At the DFT (r2SCAN) level, Cr2N in Pbcn shows a largest atomic magnetic moment of 2.09 μ_B, a saturation magnetic polarisation Js of 0.00 T, an absolute value of the spin polarization at EF of 0.00 % and an energy gain of the FM state over the most stable alternative spin configuration of -267 meV per magnetic atom. According to DFT (r2SCAN), the (10-10) face of WMoO6 in P3 has a surface formation energy of 0.54 J/m2. At the r2SCAN+rVV10 level, Sr2Ca2Ge2S3 in R-3m shows a formation enthalpy of -1.83 eV atom⁻¹. At the DFT (r2SCAN) level, PrNiSn3 in Cmmm shows a B0 of 80 GPa. At the PBEsol, with faces that a learned potential relaxed and DFT didn't level, stannite Cu2HgSiTe4 shows an E_f (5 nm NP, from slabs relaxed by MLIP, not DFT) of 0.025 eV atom⁻¹. At the r2SCAN+rVV10 level, KZnP in P6_3/mmc shows a shear elastic modulus of 32 GPa and a Young's modulus of 77 GPa. According to r2SCAN+rVV10, the (123) face of AgCuZnSnTe4 in I-4 has a surface formation energy of 0.49 J/m2. At the r2SCAN+rVV10 level, the (010) face of LiRh5In6 in Pmmn shows a surface formation energy of 1.37 J/m2. At the DFT (r2SCAN) level, Ni2SnTe2Se in P21 shows a shear elastic modulus of 46 GPa and a Young's modulus of 118 GPa. According to revTPSS, TiRu8Ge3Si4 in Pm-3m has a net spin moment of 0.00 Bohr magnetons per atom. According to DFT (r2SCAN), Ac2Al9 in Cmcm (elements: metals) (remark: another defect is cheaper) has a lowest antisite pair formation energy of 3.03 eV. According to a learned potential, on slabs that it relaxed and DFT didn't, Pr2TeSe2 in I-42d has a Wulff-averaged surface energy from slabs optimized by a machine learning interatomic potential without DFT relaxation of 0.77 J/m2, an area fraction of the dominant facet family in the Wulff shape (MLIP-relaxed slabs, no DFT relaxation) of 32 %, an equilibrium crystal shape (ECS) flatness (slabs relaxed by ML potential, not DFT) of 1, a Wulff shape elongation (MLIP-relaxed slabs, no DFT relaxation) of 1.03 and a sphericity of the equilibrium crystal shape from slabs relaxed with a machine-learning potential rather than DFT of 0.97. According to DFT (r2SCAN), Na2Ti4O9 in C2/m has a net spin moment of 0.00 Bohr magnetons per atom. According to r2SCAN+rVV10, LiSr4AsTe2Se in P6_3/mmc has a B0 of 41 GPa. According to r2SCAN+rVV10, Bi3Se3S in P21/m has a net spin moment of 0.00 Bohr magnetons per atom. According to r2SCAN+rVV10, KPb12MoS14 in P1 has an energy relative to competing phases of 41 meV atom⁻¹. According to r2SCAN+rVV10, GdIn7TeSe19 in P1 has a formation enthalpy of -0.55 eV atom⁻¹. According to DFT (r2SCAN), LiCu4O5 in I4/m (without spin polarization) has a volume of 10.0 Å^3/atom. At the DFT (r2SCAN) level, Ta5Nb3C4 in P3m1 shows a crystal density of 12.24 g/cc, an energy relative to competing phases of 2 meV atom⁻¹, a cohesive energy (E_coh) of 8.12 eV atom⁻¹ and a density of states at the Fermi level of 0.22 per eV per atom. At the hybrid DFT (HSE06) level, InGa4As5 in P2_1 shows a theoretical band gap of 1.20 eV. Measurements on Ga0.8In0.2As (alloy, F-43m) find a band gap of 1.13 eV (film, 300 K, direct, epitaxial single crystal on (100) GaAs, n = 1e17 to 1e18 cm-3, electroreflectance). At the DFT (r2SCAN) level, Ti2FeHg in P4/nmm shows a formation enthalpy of -0.08 eV atom⁻¹. According to DFT (r2SCAN), Ca5Mg4N6 in C2/m has a shear elastic modulus of 62 GPa and a Young's modulus of 153 GPa. According to DFT (r2SCAN), the (110) face of CaNi8Zn4 in I4/mmm (without spin polarization) has a surface formation energy of 1.66 J/m2. At the DFT (r2SCAN) level, Mg11V10O21 in C2/m shows a B0 of 180 GPa.